Simulation summary

r²SCAN+rVV10 with HSE06 band edges run on NaCl (100) [Fm3̄m]/Si (111) [Fd3̄m], lattice match 4 finished: valence band discontinuity ΔE_v (positive if higher in NaCl) = -4.24 eV, conduction band discontinuity ΔE_c (positive if higher in NaCl) = 1.33 eV
r²SCAN+rVV10 with HSE06 band edges run on RbCaF₃ (100) [Pm3̄m]/NaF (100) [Fm3̄m] finished: valence band discontinuity ΔE_v (positive if higher in RbCaF₃) = -0.180 eV, conduction band discontinuity ΔE_c (positive if higher in RbCaF₃) = -0.299 eV
r²SCAN+rVV10 with HSE06 band edges run on NaCl (100) [Fm3̄m]/SiS₂ (010) [Ibam], lattice match 3 finished: valence band discontinuity ΔE_v (positive if higher in NaCl) = -0.609 eV, conduction band discontinuity ΔE_c (positive if higher in NaCl) = 2.20 eV
r²SCAN+rVV10 with HSE06 band edges run on Fm-3m LiF(100) on I4/mmm Ba2ZnN2(001) finished: valence band discontinuity ΔE_v (positive if higher in LiF) = -6.21 eV, conduction band discontinuity ΔE_c (positive if higher in LiF) = 4.45 eV
r²SCAN+rVV10 with HSE06 band edges run on SrWO₄ (001) [I4₁/a]/Y₂MoO₆ (100) [C2/c] finished: valence band discontinuity ΔE_v (positive if higher in SrWO₄) = -0.900 eV, conduction band discontinuity ΔE_c (positive if higher in SrWO₄) = 1.72 eV
r²SCAN+rVV10 with HSE06 band edges run on BaHI (001) [P4/nmm]/Sr₄As₂O (001) [I4/mmm] finished: valence band discontinuity ΔE_v (positive if higher in BaHI) = -2.17 eV, conduction band discontinuity ΔE_c (positive if higher in BaHI) = -0.424 eV
r²SCAN+rVV10 with HSE06 band edges run on AgCl (100) [Fm3̄m]/SrMoO₄ (001) [I4₁/a] finished: valence band discontinuity ΔE_v (positive if higher in AgCl) = 1.91 eV, conduction band discontinuity ΔE_c (positive if higher in AgCl) = -0.913 eV
r²SCAN+rVV10 with HSE06 band edges run on F-43m BN(110) on Pbam PbZrO3(100) finished: valence band discontinuity ΔE_v (positive if higher in BN) = -1.68 eV, conduction band discontinuity ΔE_c (positive if higher in BN) = 0.580 eV
r²SCAN+rVV10 with HSE06 band edges run on BaF₂ (111) [Fm3̄m]/Cs₂SnCl₆ (111) [Fm3̄m] finished: valence band discontinuity ΔE_v (positive if higher in BaF₂) = -1.31 eV, conduction band discontinuity ΔE_c (positive if higher in BaF₂) = 3.61 eV
r²SCAN+rVV10 with HSE06 band edges run on CaTiO₃ (010) [Pnma]/BaSrTi₂O₆ (110) [I4mm] [perovskite (100)] finished: valence band discontinuity ΔE_v (positive if higher in CaTiO₃) = -0.382 eV, conduction band discontinuity ΔE_c (positive if higher in CaTiO₃) = 0.239 eV
r²SCAN+rVV10 with HSE06 band edges run on LiI (100) [Fm3̄m]/SnO (001) [P4/nmm] finished: valence band discontinuity ΔE_v (positive if higher in LiI) = -1.93 eV, conduction band discontinuity ΔE_c (positive if higher in LiI) = 2.79 eV
r²SCAN+rVV10 with HSE06 band edges run on AlPO₄ (101̄0) [P3₁21]/Cr₂O₃ (011̄2) [R3̄c], lattice match 2 finished: valence band discontinuity ΔE_v (positive if higher in AlPO₄) = -3.35 eV, conduction band discontinuity ΔE_c (positive if higher in AlPO₄) = -0.0565 eV
r²SCAN+rVV10 with HSE06 band edges run on BaO (100) [Fm3̄m]/Sr₂ZnN₂ (001) [I4/mmm], lattice match 2 finished: valence band discontinuity ΔE_v (positive if higher in BaO) = -1.85 eV, conduction band discontinuity ΔE_c (positive if higher in BaO) = -0.249 eV
r²SCAN+rVV10 with HSE06 band edges run on Nd₂O₂Se (0001) [P3̄m1]/MoSe₂ (0001) [P6₃/mmc] (remark: 4f levels left out) finished: valence band discontinuity ΔE_v (positive if higher in Nd₂O₂Se) = 0.313 eV, conduction band discontinuity ΔE_c (positive if higher in Nd₂O₂Se) = 1.89 eV
r²SCAN+rVV10 with HSE06 band edges run on Si (111) [Fd3̄m]/GaSe (0001) [P6₃/mmc], lattice match 2 finished: valence band discontinuity ΔE_v (positive if higher in Si) = 0.618 eV, conduction band discontinuity ΔE_c (positive if higher in Si) = -0.0600 eV; vs observed: the interface of Si with GaSe: valence band offset = 0.74 eV (in size), conduction band offset = 0.2 eV (in size, amorphous Si on cleaved GaSe, photoemission)
r²SCAN+rVV10 with HSE06 band edges run on SrSe (100) [Fm3̄m]/SiC (110) [F4̄3m], lattice match 2 finished: valence band discontinuity ΔE_v (positive if higher in SrSe) = -0.419 eV, conduction band discontinuity ΔE_c (positive if higher in SrSe) = 0.297 eV
r²SCAN+rVV10 with HSE06 band edges run on AlAs (110) [F4̄3m]/AlGaAs₂ (100) [P4̄m2] [zincblende (110)] finished: valence band discontinuity ΔE_v (positive if higher in AlAs) = -0.309 eV, conduction band discontinuity ΔE_c (positive if higher in AlAs) = -0.0788 eV
r²SCAN+rVV10 with HSE06 band edges run on NaYS₂ (0001) [R3̄m]/RbLuS₂ (0001) [R3̄m] finished: valence band discontinuity ΔE_v (positive if higher in NaYS₂) = -0.107 eV, conduction band discontinuity ΔE_c (positive if higher in NaYS₂) = -0.158 eV
r²SCAN+rVV10 with HSE06 band edges run on MgSiN₂ (010) [Pna2₁]/BiGaO₃ (001) [Pcca] finished: valence band discontinuity ΔE_v (positive if higher in MgSiN₂) = 0.208 eV, conduction band discontinuity ΔE_c (positive if higher in MgSiN₂) = 2.85 eV
r²SCAN+rVV10 with HSE06 band edges run on CaO₂H₂ (0001) [P3̄m1]/ZrO₂ (111) [Fm3̄m] finished: valence band discontinuity ΔE_v (positive if higher in CaO₂H₂) = -0.540 eV, conduction band discontinuity ΔE_c (positive if higher in CaO₂H₂) = 0.608 eV
r²SCAN+rVV10 with HSE06 band edges run on SiO₂ (101̄0) [P3₂21]/SiC (110) [F4̄3m] finished: valence band discontinuity ΔE_v (positive if higher in SiO₂) = -2.60 eV, conduction band discontinuity ΔE_c (positive if higher in SiO₂) = 3.04 eV; vs observed: the interface of SiO2 with SiC (4H): valence band offset = 2.9 eV (SiC's edge is the higher, (0001) face, internal photoemission), conduction band offset = 2.7 eV (SiO2's edge is the higher)
r²SCAN+rVV10 with HSE06 band edges run on NaBr (100) [Fm3̄m]/Cu₂ZnGeTe₄ (001) [I4̄] finished: valence band discontinuity ΔE_v (positive if higher in NaBr) = -2.19 eV, conduction band discontinuity ΔE_c (positive if higher in NaBr) = 2.76 eV
r²SCAN+rVV10 with HSE06 band edges run on P4/nmm SnO(001) on P-31m SrSb2O6(10-12) finished: valence band discontinuity ΔE_v (positive if higher in SnO) = 3.80 eV, conduction band discontinuity ΔE_c (positive if higher in SnO) = -0.814 eV
r²SCAN+rVV10 with HSE06 band edges run on SrO (100) [Fm3̄m]/As₂Te₃ (201) [C2/m] finished: valence band discontinuity ΔE_v (positive if higher in SrO) = -0.520 eV, conduction band discontinuity ΔE_c (positive if higher in SrO) = 3.59 eV
r²SCAN+rVV10 with HSE06 band edges run on Fm-3m MgS(100) on P21/c TaON(100) finished: valence band discontinuity ΔE_v (positive if higher in MgS) = 0.390 eV, conduction band discontinuity ΔE_c (positive if higher in MgS) = 1.15 eV
r²SCAN+rVV10 with HSE06 band edges run on MgS (100) [Fm3̄m]/CuBS₂ (101) [I4̄2d] finished: valence band discontinuity ΔE_v (positive if higher in MgS) = -1.47 eV, conduction band discontinuity ΔE_c (positive if higher in MgS) = -0.371 eV
r²SCAN+rVV10 with HSE06 band edges run on Fm-3m AgCl(100) on C2/c Bi2Se3O10(100) finished: valence band discontinuity ΔE_v (positive if higher in AgCl) = 2.51 eV, conduction band discontinuity ΔE_c (positive if higher in AgCl) = 0.177 eV
r²SCAN+rVV10 with HSE06 band edges run on Al₂O₃ (011̄2) [R3̄c]/MnPS₃ (001) [C2/m] finished: valence band discontinuity ΔE_v (positive if higher in Al₂O₃) = -1.33 eV, conduction band discontinuity ΔE_c (positive if higher in Al₂O₃) = 3.88 eV
r²SCAN+rVV10 with HSE06 band edges run on PbF₂ (111) [Fm3̄m]/Cs₂TeCl₆ (111) [Fm3̄m] finished: valence band discontinuity ΔE_v (positive if higher in PbF₂) = -0.673 eV, conduction band discontinuity ΔE_c (positive if higher in PbF₂) = 1.57 eV
r²SCAN+rVV10 with HSE06 band edges run on CdS (101̄0) [P6₃mc]/Ag₃PSe₄ (010) [Pmn2₁] finished: valence band discontinuity ΔE_v (positive if higher in CdS) = -0.609 eV, conduction band discontinuity ΔE_c (positive if higher in CdS) = 0.254 eV
r²SCAN+rVV10 with HSE06 band edges run on MgO (100) [Fm3̄m]/PbZrO₃ (001) [Pbam] finished: valence band discontinuity ΔE_v (positive if higher in MgO) = -0.520 eV, conduction band discontinuity ΔE_c (positive if higher in MgO) = 2.64 eV
r²SCAN+rVV10 with HSE06 band edges run on RbF (100) [Fm3̄m]/RbPrSe₂ (101̄1) [R3̄m] (remark: 4f levels left out) finished: valence band discontinuity ΔE_v (positive if higher in RbF) = -2.96 eV, conduction band discontinuity ΔE_c (positive if higher in RbF) = 2.27 eV